First-principles data

DFT-LDA gives Cu3Pd5Sn3 (Cm) an average DOS within approximately ±0.4 eV of the Fermi level of 0.363 states/eV per atom.

HSE12 predicts that a neutral Mg vacancy (7-fold site) in Mg8Pd2Sn3 (Cmmm) (26-atom cell) has an average DOS within approximately ±0.4 eV of the Fermi level of 0.264 states/eV per atom.

DFT (PBEsol) predicts that the neutral arsenic vacancy (site 2 of 2) in orthorhombic As3 In4 N1 (Amm2) (32-atom host supercell) has an average DOS within approximately ±0.4 eV of the Fermi level of 0.137 states/eV per atom.

DFT (PBEsol) predicts that L12 TiPt3 (Pm-3m) has an average DOS within approximately ±0.4 eV of the Fermi level of 0.736 states/eV per atom.

r2SCAN meta-GGA gives a gallium atom occupying an indium lattice site in tetragonal Cu1 In1 Sn2 (P4/mmm) (12.5% Ga doping) (remark: doubtful: the k-mesh, or the interpolation on it, may be too coarse) an average DOS within approximately ±0.4 eV of the Fermi level of 0.364 states/eV per atom.

LAK predicts that V substituting for Ru in RuO2 (Pa-3) (1 in 8) has an average DOS within approximately ±0.4 eV of the Fermi level of 0.577 states/eV per atom.

optB88-vdW predicts that an iodine atom occupying a selenium lattice site in rhombohedral Co3 Se2 Sn2 (R-3m) (1 of 8 replaced) has an average DOS within approximately ±0.4 eV of the Fermi level of 0.678 states/eV per atom and a near-E<sub>F</sub> spin polarization of 6.59 %.

BEEF-vdW predicts that Bi substituting for Sb in Cu5Sb (C2/m) (1 in 6) has an average DOS within approximately ±0.4 eV of the Fermi level of 0.275 states/eV per atom.

DFT (PBEsol) predicts that the neutral scandium vacancy in tetragonal Co1 Ga10 Ni1 Sc2 (P4/mmm) (28-atom host supercell) has an average DOS within approximately ±0.4 eV of the Fermi level of 0.349 states/eV per atom.

r2SCAN meta-GGA predicts that a copper atom occupying a rhodium lattice site in orthorhombic Ca2 Pd1 Rh1 Sn4 (Amm2) (1 of 4 replaced) has an average DOS within approximately ±0.4 eV of the Fermi level of 0.347 states/eV per atom.

r2SCAN meta-GGA gives Pd8Zn2As (Immm) an average DOS within approximately ±0.4 eV of the Fermi level of 0.409 states/eV per atom.

r²SCAN-L predicts that triclinic O1 Pb2 Ti3 V3 (P1) has an average DOS within approximately ±0.4 eV of the Fermi level of 0.754 states/eV per atom.

DFT (PBEsol) predicts that an iodine atom occupying a tellurium lattice site (next to 3 Cu and 2 Ti) in a sheet of Cu2 Te3 Ti1 (8.33% I doping) has an average DOS within approximately ±0.4 eV of the Fermi level of 0.467 states/eV per atom.

HSE06 hybrid DFT gives a germanium atom occupying a copper lattice site in tetragonal Ca1 Cu1 O2 (P4/mmm) (1 of 8 replaced) an average DOS within approximately ±0.4 eV of the Fermi level of 0.103 states/eV per atom.

DFT (PBEsol) gives the neutral oxygen vacancy (next to 1 Ca and 1 Sn) in cubic Ba4 Ca1 O12 Sn3 (Im-3m) (40-atom host supercell) an average DOS within approximately ±0.4 eV of the Fermi level of 0.603 states/eV per atom.

HSEsol predicts that orthorhombic In3 Pd1 Ti2 Zr10 (Pmm2) (dopants on mutually distant sites) has an average DOS within approximately ±0.4 eV of the Fermi level of 0.842 states/eV per atom.

r2SCAN meta-GGA gives the neutral platinum vacancy in monoclinic Pd1 Pt1 Si2 (P2<sub>1</sub>/m) (32-atom host supercell) an average DOS within approximately ±0.4 eV of the Fermi level of 0.250 states/eV per atom.

DFT (PBEsol) gives tetragonal Fe3 Ni1 (I4/mmm) an average DOS within approximately ±0.4 eV of the Fermi level of 1.363 states/eV per atom, a near-E<sub>F</sub> spin polarization of -6.23 % and a maximum spin magnetic moment on a single atom of 2.452 μ_B.

SOGGA gives a neutral Co vacancy (site 2 of 2) in NbCo3Ni3Al (Amm2) (32-atom cell) an average DOS within approximately ±0.4 eV of the Fermi level of 1.048 states/eV per atom, a near-E<sub>F</sub> spin polarization of -33.42 %, a net magnetic moment of the simulation cell (spin only) of 8.987 μ_B and a maximum spin magnetic moment on a single atom of 0.883 μ_B.

WC predicts that a substitutional lead atom in Pt (1 of 27 replaced) has an average DOS within approximately ±0.4 eV of the Fermi level of 1.382 states/eV per atom.

DFT (PBEsol) predicts that orthorhombic Co4 Hf1 Si4 Zr2 (Imm2) has an average DOS within approximately ±0.4 eV of the Fermi level of 0.684 states/eV per atom and an excess enthalpy over a mechanical mixture of Immm Hf<sub>3</sub>Co<sub>4</sub>Si<sub>4</sub> and Immm Zr<sub>3</sub>Co<sub>4</sub>Si<sub>4</sub> of -7.316 meV atom⁻¹.

HSE06 hybrid DFT predicts that neutral palladium on the magnesium site in tetragonal In3 Mg1 Pd4 (I4/mmm) (32-atom host supercell) has an average DOS within approximately ±0.4 eV of the Fermi level of 0.290 states/eV per atom.

TM gives a gold atom occupying a silver lattice site (site 3 of 3) in trigonal Ag1 Co1 (P-3m1) (4.17% Au doping) an average DOS within approximately ±0.4 eV of the Fermi level of 0.753 states/eV per atom, a near-E<sub>F</sub> spin polarization of -56.56 %, a net magnetic moment of the simulation cell (spin only) of 40.14 μ_B and a maximum spin magnetic moment on a single atom of 1.801 μ_B.

DFT (PBEsol) gives a cadmium atom occupying an aluminum lattice site in Ta<sub>2</sub>AlC MAX phase (1 of 8 replaced) an average DOS within approximately ±0.4 eV of the Fermi level of 0.327 states/eV per atom.

r2SCAN meta-GGA gives a lithium atom occupying a silver lattice site (site 2 of 3) in tetragonal Ag5 Cu3 (P4/mmm) (1 of 20 replaced) an average DOS within approximately ±0.4 eV of the Fermi level of 0.283 states/eV per atom.

BEEF-vdW predicts that a manganese atom occupying a chromium lattice site in tetragonal Co2 Cr1 Zn2 (I4/mmm) (1 of 5 replaced) has an average DOS within approximately ±0.4 eV of the Fermi level of 0.825 states/eV per atom.

r2SCAN meta-GGA predicts that an antimony atom occupying an arsenic lattice site in orthorhombic As1 La2 Se1 (Pmmn) (1 of 8 replaced) has an average DOS within approximately ±0.4 eV of the Fermi level of 0.398 states/eV per atom.

vdW-DF2 gives Fe substituting for Ni in Sr2NiCuSb2 (P-6m2) (1 in 4) (remark: doubtful) an average DOS within approximately ±0.4 eV of the Fermi level of 0.445 states/eV per atom.

DFT-LDA predicts that Pb substituting for As in SrFe2PAs (I4mm) (1 in 5) has an average DOS within approximately ±0.4 eV of the Fermi level of 0.751 states/eV per atom.

r2SCAN meta-GGA predicts that an indium atom occupying a manganese lattice site in full-Heusler MnCo<sub>2</sub>Sn (1 of 8 replaced) has an average DOS within approximately ±0.4 eV of the Fermi level of 0.540 states/eV per atom, a near-E<sub>F</sub> spin polarization of -5.60 %, a net magnetic moment of the simulation cell (spin only) of 38.61 μ_B and a maximum spin magnetic moment on a single atom of 3.549 μ_B.

r2SCAN meta-GGA predicts that Ge substituting for Sn (site 1 of 7) in Co2Sn13 (P-1) (1 in 26) has an average DOS within approximately ±0.4 eV of the Fermi level of 0.384 states/eV per atom.

HSE06 hybrid DFT gives a zinc atom occupying an iron lattice site in tetragonal C1 Fe1 Y1 (P4<sub>2</sub>/mmc) (1 of 8 replaced) (remark: doubtful: the cell isn't fully relaxed) an average DOS within approximately ±0.4 eV of the Fermi level of 0.222 states/eV per atom, a near-E<sub>F</sub> spin polarization of -3.60 %, a net magnetic moment of the simulation cell (spin only) of 19.53 μ_B and a maximum spin magnetic moment on a single atom of 2.843 μ_B.